First-principles data

## Ni impurity at the bcc W Σ9 (114)[1-10] symmetric tilt GB, substitutional at W site, 4.69 solute atoms/nm²
LAK + Landauer transport results
remark: the same calculation in r2SCAN missed its lab check on pure metals' clean boundaries; the functionals differ widely on the added resistance; may not be converged
additional specific resistance due to the solute: 0.5 fΩ m²
specific resistance (resistance × area): 2.04 fΩ m²
mean probability of electron backscattering at the interface: 60.9 %
Landauer conductance per unit area: 0.2985 ×10¹⁵ S/m²

## Σ3 (111) symmetric tilt grain boundary about the [1-10] axis in CsCl-type NiAl, with Mg substituting for Al, 3.52 at/nm² of solute
r2SCAN + Landauer transport results
remark: this method missed its lab check on pure metals' clean boundaries; may not be converged
additional specific resistance due to the solute: 0.267 fΩ m²
specific resistance (resistance × area): 0.967 fΩ m²
mean probability of electron backscattering at the interface: 51.1 %
Landauer conductance per unit area: 0.5283 ×10¹⁵ S/m²

## F at the grain boundary of a Σ5 (001) twist bicrystal of fcc Cu, substitutional at Cu site, 3.13 solute atoms/nm²
PBEsol + Landauer transport results
remark: the same calculation in r2SCAN missed its lab check on pure metals' clean boundaries; the solute changed the boundary's structure; may not be converged
additional specific resistance due to the solute: 0.282 fΩ m²
specific resistance (resistance × area): 0.442 fΩ m²
mean probability of electron backscattering at the interface: 32.9 %
Landauer conductance per unit area: 0.7441 ×10¹⁵ S/m²

## Ni impurity at the bcc Mo Σ9 (221)[1-10] symmetric tilt GB, substitutional at Mo site, 3.36 solute atoms/nm²
PBEsol + Landauer transport results
remark: the same calculation in r2SCAN missed its lab check on pure metals' clean boundaries; may not be converged
additional specific resistance due to the solute: 0.053 fΩ m²
specific resistance (resistance × area): 0.899 fΩ m²
mean probability of electron backscattering at the interface: 52.7 %
Landauer conductance per unit area: 0.5855 ×10¹⁵ S/m²

## Ru at the Σ3 (112)[1-10] symmetric tilt grain boundary in fcc Ir, substituting for Ir, 2.76 solute atoms per nm²
LAK + Landauer transport results
remark: the same calculation in r2SCAN missed its lab check on pure metals' clean boundaries; the solute hardly binds there; the solute's site lies off the boundary plane; may not be converged
additional specific resistance due to the solute: 0.025 fΩ m²
specific resistance (resistance × area): 0.628 fΩ m²
mean probability of electron backscattering at the interface: 55.3 %
Landauer conductance per unit area: 0.8804 ×10¹⁵ S/m²

## tungsten occupying aluminum sites at a Σ7 (321)/[-111] symmetrical tilt boundary in RuAl with the CsCl structure, 1.0 at/nm² of solute
r2SCAN + Landauer transport results
remark: this method missed its lab check on pure metals' clean boundaries; the solute hardly binds there; the solute's site lies off the boundary plane; may not be converged
additional specific resistance due to the solute: 0.25 fΩ m²
specific resistance (resistance × area): 1.37 fΩ m²
mean probability of electron backscattering at the interface: 65.2 %
Landauer conductance per unit area: 0.4752 ×10¹⁵ S/m²

## Ta on the Al site at the Σ5 (310)[001] symmetric tilt grain boundary of L1_2 Al3Sc, 0.95 at/nm² of solute
LAK + Landauer transport results
remark: the same calculation in r2SCAN missed its lab check on pure metals' clean boundaries; may not be converged
additional specific resistance due to the solute: 0.12 fΩ m²
specific resistance (resistance × area): 1.93 fΩ m²
mean probability of electron backscattering at the interface: 52.7 %
Landauer conductance per unit area: 0.2733 ×10¹⁵ S/m²

## Ru at the Σ7 (321)[-111] symmetric tilt grain boundary in fcc Rh, substituting for Rh, 3.7 solute atoms per nm²
r2SCAN + Landauer transport results
remark: this method missed its lab check on pure metals' clean boundaries; may not be converged
additional specific resistance due to the solute: 0.036 fΩ m²
specific resistance (resistance × area): 0.539 fΩ m²
mean probability of electron backscattering at the interface: 55.5 %
Landauer conductance per unit area: 1.029 ×10¹⁵ S/m²

## interstitial H at the Σ5 (310)[001] symmetric tilt grain boundary in θ-CuAl2, 2.2 at/nm² of solute
LAK + Landauer transport results
remark: the same calculation in r2SCAN missed its lab check on pure metals' clean boundaries; may include another fault beside the boundary; the solute hardly binds there; the solute's site lies off the boundary plane; may not be converged
additional specific resistance due to the solute: 0.075 fΩ m²
specific resistance (resistance × area): 0.599 fΩ m²
mean probability of electron backscattering at the interface: 35.2 %
Landauer conductance per unit area: 0.5881 ×10¹⁵ S/m²

## Ru occupying Si sites at the (101) twin plane in C54 TiSi2, coverage of 2.49 solute atoms per nm², with c the longest axis and a the shortest
PBEsol + Landauer transport results
remark: the same calculation in r2SCAN missed its lab check on pure metals' clean boundaries; may not be converged
additional specific resistance due to the solute: 0.73 fΩ m²
specific resistance (resistance × area): 1.70 fΩ m²
mean probability of electron backscattering at the interface: 52.2 %
Landauer conductance per unit area: 0.3072 ×10¹⁵ S/m²